Calculated properties

[our DFT code (PBE, 216 sites) and PyCCE] NV⁻ in diamond with back Ge, 1.1% ¹³C: expected number of nuclear memories per defect = 0.373, FID time T2* = 1.55 µs, spin coherence time T2 = 0.902 ms
[VASP (PBE) and PyCCE] 3C-SiC:NV⁻ (Ge cap, strain (+1, +1, 0)%, 1.8% C-13, 1.6% Si-29): expected number of nuclear memories per defect = 0.346, FID time T2* = 2.91 µs, spin coherence time T2 = 1.85 ms